{"compound": "Ni2Pt2Cd", "space_group": "I4/mmm", "method": "r²SCAN", "modulus of rigidity (G) [GPa]": 58, "Young's modulus of elasticity [GPa]": 159}
{"compound": "Re4B", "space_group": "P63/mmc, hexagonal", "system": "treated as non-magnetic", "method": "r²SCAN", "formation energy from the elements [eV atom⁻¹]": 0.1}
{"compound": "La2CdSe4", "space_group": "I-42d", "method": "r²SCAN+rVV10", "formation energy from the elements [eV atom⁻¹]": -1.8}
{"compound": "Ac4Cu3IrO12", "space_group": "C2/m", "method": "r²SCAN", "formation energy from the elements [eV atom⁻¹]": -2.3}
{"compound": "NiBe3", "space_group": "P63/mmc, hexagonal", "method": "r²SCAN", "formation energy from the elements [eV atom⁻¹]": -0.3}
{"compound": "TiRu2Os3Al4", "space_group": "P4/mmm, tetragonal", "method": "r²SCAN", "B_0 [GPa]": 243}
{"compound": "orthorhombic ZnSiN2", "method": "evGW0", "calculated band gap E_g [eV]": 5.5}
{"compound": "TiWOs2B2", "space_group": "P-62m, hexagonal", "system": "treated as non-magnetic", "method": "r²SCAN", "formation energy from the elements [eV atom⁻¹]": -0.6}
{"compound": "Mn2(OH)3Br", "space_group": "R-3m, rhombohedral", "method": "GGA-PBE", "ρ [g cm⁻³]": 3.41, "energy above the convex hull of competing phases [meV/atom]": 29, "energy of cohesion [eV atom⁻¹]": 3.91}
{"compound": "V2Fe4BeZn", "space_group": "R-3m, rhombohedral", "method": "GGA-PBEsol", "average volume per atom [Å^3/atom]": 11}
{"compound": "Zn3Al2Te6", "space_group": "P31m, trigonal", "method": "HSEsol", "formation energy from the elements [eV atom⁻¹]": -0.6}
{"compound": "Tl2MnF6", "space_group": "Fm-3m, cubic", "method": "HSE", "HSE06 band gap reduction on ferromagnetic spin alignment [eV]": 0.16, "FM-state bandgap (HSE06) [eV]": 3.62}